With HSE06, we obtain for Sr4RhAg2(110) in C2/m (thickness t = 8.8 Å) (remark: doubtful: it includes the strain energy of another functional's geometry) a surface energy per unit area of 0.55 J/m2.

With r2SCAN+SOC, we obtain for PtAu3(11-20) in R-3m (thickness t = 4.3 Å) (remark: doubtful: it includes the strain energy of another functional's geometry) a surface energy per unit area of 1.47 J/m2.

Calculations on Sr2Mg6Zn3(10-10) in P-62m (thickness t = 7.4 Å) with r2SCAN+D3(BJ)-ATM (remark: doubtful: it includes the strain energy of another functional's geometry) yield a surface energy per unit area of 0.81 J/m2.

Calculations on the (010) surface of Au4Al in Cmmm (4.9 Å film) with r2SCAN+SOC yield a surface energy per unit area of 1.00 J/m2.

Calculations on Ca2AlSi(010) in Amm2 (thickness t = 19.9 Å) with PBEsol yield a surface energy per unit area of 0.97 J/m2.

Calculations on RhAsTe(010) in P2_1/c (thickness t = 9.3 Å) with MACE-MPA-0 (machine-learned potential) yield a surface energy per unit area of 0.79 J/m2.

With r2SCAN+SOC, we obtain for Ta5Mo3(010) in C2/m (thickness t = 8.0 Å) (remark: doubtful: it includes the strain energy of another functional's geometry) a surface energy per unit area of 3.30 J/m2.

Calculations on W7Co6(10-11) in R-3m (thickness t = 12.2 Å) with vdW-DF3-opt1 (remark: doubtful: it includes the strain energy of another functional's geometry) yield a surface energy per unit area of 3.67 J/m2.